PBEsol predicts that triclinic CuO6V2 (P-1, #2) (temperature: 300) (remark: without scattering by spins) has a largest eigenvalue of the κl tensor at 300 K (Peierls–Boltzmann equation, DFT-PBEsol) of 4.63 W/m·K, an average lattice thermal conductivity of the isotopically pure crystal at 300 K (BTE, PBEsol) of 3.29 W/m·K, a κ_lat (a axis, 300 K, PBEsol BTE) of 4.37 W/m·K, a lattice thermal conductivity along the b axis at 300 K from the Boltzmann transport equation with PBEsol of 3.18 W/m·K and a PBEsol phonon thermal conductivity in the c direction at 300 K from the Boltzmann transport equation of 2.89 W/m·K. PBEsol gives trigonal ordered Mg0.5Zn0.5O (P3m1, #156) (temperature: 300) a largest eigenvalue of the κl tensor at 300 K (Peierls–Boltzmann equation, DFT-PBEsol) of 46.68 W/m·K, an average lattice thermal conductivity of the isotopically pure crystal at 300 K (BTE, PBEsol) of 45.47 W/m·K, a 4ph share of the total scattering rate of heat-carrying phonons in a PBEsol phonon BTE calculation at 300 K of 8.0 %, a MFP above which phonons contribute half of κL at 300 K from the Boltzmann transport equation with PBEsol of 73.6 nm, a κ_lat (a axis, 300 K, PBEsol BTE) of 46.68 W/m·K and a lattice thermal conductivity along the b axis at 300 K from the Boltzmann transport equation with PBEsol of 46.68 W/m·K. PBEsol gives tetragonal Hg4SSe2Te (I-42m, #121) (temperature: 300) (remark: without scattering by electrons) a largest eigenvalue of the κl tensor at 300 K (Peierls–Boltzmann equation, DFT-PBEsol) of 0.79 W/m·K, an average lattice thermal conductivity of the isotopically pure crystal at 300 K (BTE, PBEsol) of 0.78 W/m·K, a κ_lat (a axis, 300 K, PBEsol BTE) of 0.79 W/m·K, a lattice thermal conductivity along the b axis at 300 K from the Boltzmann transport equation with PBEsol of 0.79 W/m·K and a PBEsol phonon thermal conductivity in the c direction at 300 K from the Boltzmann transport equation of 0.74 W/m·K. PBEsol gives trigonal MgP2Zn2 (P-3m1, #164) (temperature: 300) a largest eigenvalue of the κl tensor at 300 K (Peierls–Boltzmann equation, DFT-PBEsol) of 4.33 W/m·K, an average lattice thermal conductivity of the isotopically pure crystal at 300 K (BTE, PBEsol) of 3.91 W/m·K, a 4ph share of the total scattering rate of heat-carrying phonons in a PBEsol phonon BTE calculation at 300 K of 12.0 %, a MFP above which phonons contribute half of κL at 300 K from the Boltzmann transport equation with PBEsol of 18.2 nm, a κ_lat (a axis, 300 K, PBEsol BTE) of 4.33 W/m·K and a lattice thermal conductivity along the b axis at 300 K from the Boltzmann transport equation with PBEsol of 4.33 W/m·K.